Computed values

Crystal & Space group & Case & experimental value & Theory & Remark & Result \\
\hline
tetragonal barium peroxide(100) surface & - & d$_{slab}$ = 9.4 Å & - & TASK & - & ionization energy 2.88 eV \\
cubic Rh$_{3}$Pu & Pm$\bar{3}$m & - & band gap 0 eV (AuCu3 type, metallic, no gap) & HSE & - & calculated band gap 0.00 eV \\
Nb2WRh3Al6 & Cmmm & - & - & revTPSS & doubtful: it includes the strain energy of another functional's geometry & formation energy -0.60 eV per atom \\
tetragonal CdCu$_{2}$O$_{4}$ & I4$_{1}$/a & Hg-for-Cd substitution (HgCd), 1-in-4 replacement & - & HISS+SOC & - & calculated widest gap near the Fermi level 2.430 eV; calculated gap between filled and empty levels 2.430 eV \\
SrPt4As6 & C2/c & Te substituting for As (site 1 of 3), 1 in 24 & - & r²SCAN & - & substitution energy 0.85 eV \\
orthorhombic Sn$_{2}$InNi$_{8}$ & Immm & - & - & HSE & - & density of states within about 0.4 eV of the Fermi level 0.534 states/eV per atom \\
monoclinic Ir$_{2}$Ba$_{2}$BGe$_{2}$ & C2/m & neutral B on the Ir site (BIr), periodic cell with 28 atoms & - & GGA-PBEsol & - & density of states within about 0.4 eV of the Fermi level 0.352 states/eV per atom \\
rhombohedral SrGeF & R$\bar{3}$m & - & - & PET-MAD-S 1.6 (machine-learned potential) & - & shear modulus (Hill average) 36.54 GPa; Young's modulus (Hill average) 91.15 GPa; elastic constant C11 110.1 GPa; elastic constant C12 37.23 GPa; elastic constant C13 35.61 GPa; elastic constant C33 104.3 GPa \\
tetragonal TiHf$_{4}$C$_{5}$ & I4/m & - & - & PBEsol+DMFT & - & calculated band gap 0.00 eV \\
cubic Ta$_{2}$ZnN$_{4}$ & Fd$\bar{3}$m & - & - & r²SCAN & - & volume 11.8 Å³ per atom \\
hexagonal In$_{2}$SeS & P6$_{3}$mc & two-dimensional (2D) nanosheet, N = 2 layers & - & LDA & - & hole mass (harmonic mean over directions) 3.391 m_e \\
orthorhombic Ni$_{5}$Mn(010) surface & Cmmm & d$_{slab}$ = 5.2 Å & - & PBEsol+SOC & - & work function 4.83 eV \\
orthorhombic VScSb & Pnma & - & - & optB88-vdW & - & density of states within about 0.4 eV of the Fermi level 0.716 states/eV per atom \\
cubic Al$_{2}$CuNi(110) surface & Fm$\bar{3}$m & d$_{slab}$ = 8.2 Å & - & HSE & doubtful: it includes the strain energy of another functional's geometry & surface energy 1.40 J/m² \\
Ti2Ga5 & P4/mbm & neutral Ti-on-Ga antisite (site 1 of 2), 42-atom cell & - & HSE & - & density of states within about 0.4 eV of the Fermi level 0.426 states/eV per atom \\
orthorhombic PtSrSb$_{2}$ & Cmcm & - & - & r²SCAN & - & volume 27.0 Å³ per atom \\
hexagonal KHBr$_{2}$(11$\bar{2}$0) surface & P6$_{3}$/mmc & d$_{slab}$ = 7.7 Å & - & HSEsol & - & calculated band gap 5.50 eV \\
MgScZnIn & F-43m & (110) surface, 16.8 Å film & - & LDA & doubtful: it includes the strain energy of another functional's geometry & surface energy 1.21 J/m² \\
Ba2Sr2N2FBr & P2/m & - & - & HSE & - & volume 24.1 Å³ per atom \\
monoclinic CoSbS (cobalt antimony sulfide) & P2$_{1}$/c & - & - & r²SCAN & - & formation energy -0.38 eV per atom \\
monoclinic Mg$_{4}$Ba$_{2}$Te$_{5}$S & C2 & - & - & rVV10+SOC & doubtful: it includes the strain energy of another functional's geometry & energy of mixing from BaMg2S3 and BaMg2Te3 in the Immm structure 16.54 meV/atom \\
triclinic W$_{2}$Ca$_{3}$BaO$_{6}$F$_{8}$ & P1 & - & - & LDA & doubtful & electron effective mass 2.92 electron masses \\
LaAu3Ge & Cm & - & - & PET-OMat-S (machine-learned potential) & without LO-TO splitting & highest zone-center phonon 204 cm⁻¹ \\
orthorhombic SnVS$_{4}$ & Imma & - & - & HSE & - & largest spin moment on one atom 1.224 μB \\
YScAuAg & P4mm & - & - & HSE & - & calculated band gap 0.00 eV \\
triclinic Al$_{8}$Ga$_{2}$V & P$\bar{1}$ & - & - & PET-OMAD-S (machine-learned potential) & - & lowest optical phonon at the zone centre (negative if imaginary) 94.19 cm⁻¹ \\
Ba1 Ga1 O8 P2 & C2/m & S on the P site, substituted fraction x = 1/8 & - & HSE & doubtful: the average over energy may be far from the value at the Fermi level itself, and can even change the other way & density of states within about 0.4 eV of the Fermi level 0.397 states/eV per atom \\
tetragonal NiPd$_{4}$La$_{2}$Sb$_{3}$ & P$\bar{4}$m2 & neutral La vacancy (VLa), 30-atom supercell, referenced to the pure elements & - & GGA-PBEsol & - & formation energy 4.25 eV \\
ThIrSi3 & I4mm & neutral Si-on-Ir antisite, 25-atom cell & - & HSE & - & density of states within about 0.4 eV of the Fermi level 0.340 states/eV per atom \\
trigonal In$_{2}$Pd$_{3}$PtY$_{2}$ & P3m1 & Ge-for-In substitution (GeIn) (next to 6 Pd), 1-in-8 replacement & - & GGA-PBEsol & - & density of states within about 0.4 eV of the Fermi level 0.538 states/eV per atom \\
orthorhombic Al$_{5}$Ir$_{6}$Zr(010) surface & Cmmm & d$_{slab}$ = 12.5 Å & - & LDA & doubtful: it includes the strain energy of another functional's geometry & surface energy 2.68 J/m² \\
monoclinic Ga$_{6}$P$_{5}$Sb(010) surface & Cm & d$_{slab}$ = 5.9 Å & - & GGA-PBEsol & - & surface energy 0.93 J/m² \\